Simulation summary

KPt6TlB2 [P6/mmm, No. 191] | r2SCAN+rVV10 | shear modulus 42 GPa | Young's modulus 116 GPa
Ti4AgC3 [P63/mmc] | DFT-r2SCAN | shear modulus 88 GPa | Young's modulus 224 GPa
Sr4RuO6 [R-3c, No. 167] | DFT-r2SCAN | shear modulus 56 GPa | Young's modulus 143 GPa
Sr4Al6O13 [I-43m] | DFT-r2SCAN | shear modulus 30 GPa | Young's modulus 80 GPa
α-Si3N4 [P31c] | DFT-r2SCAN | shear modulus 145 GPa | Young's modulus 362 GPa [experiment: Young's modulus = 320 GPa (α, ceramic); Si3N4 (β, P63/m): shear modulus = 126 GPa (ceramic, isotropic polycrystal)]
CoIr3 [P63/mmc, No. 194] | DFT-r2SCAN | shear modulus 148 GPa | Young's modulus 385 GPa
cubic double perovskite NaBa2OsO6 | DFT-r2SCAN | shear modulus 49 GPa | Young's modulus 126 GPa
Ni4Nb2O9 [Pbcn, No. 60] | r2SCAN+U | shear modulus 77 GPa | Young's modulus 201 GPa
LiMnF6 [R-3, No. 148] | r2SCAN+rVV10 | shear modulus 25 GPa | Young's modulus 58 GPa
double perovskite Sr2CuTeO6 | r2SCAN+U | shear modulus 55 GPa | Young's modulus 146 GPa
Pb2Pa2O7 [Cmmm] | DFT-r2SCAN | shear modulus 47 GPa | Young's modulus 126 GPa
Y5Ga2Sb [I4/mcm, No. 140] | DFT-r2SCAN | shear modulus 31 GPa | Young's modulus 80 GPa